β-Si3N4 (No. 176), Pt_Si, charge 0, atom: N with 2 Si at 1.70 to 1.71 Å and 1 Pt at 1.88 Å, 1.9 Å from the defect
functional: r²SCAN ΔSCF
remark: such values missed their lab check
core-level N 1s binding-energy shift (relative to the same site in the perfect crystal): -0.19 eV
core-level N 1s binding-energy shift (relative to the mean over N's sites in the perfect crystal): -0.49 eV
initial-state part of the N 1s shift (relative to the same site in the perfect crystal): 0.85 eV
final-state (screening) part of the N 1s shift (relative to the same site in the perfect crystal): -1.04 eV